Simulation summary

When In(NMe2)3 adsorbed on hydroxylated wurtzite ZnO(10-10), with 3.0 terminal OH, 3.0 bridging OH and 3.0 H2O per nm² (molecular adsorbate, areal density 0.75 nm⁻²) is calculated with r2SCAN+rVV10 (remark: not checked against measurements; counts from the monomer, though the vapour can be largely dimers; at best metastable, as a reacted form is lower in r2SCAN+rVV10; a bond of the surface opens), the adsorption energy (negative if bound) is -1.84 eV.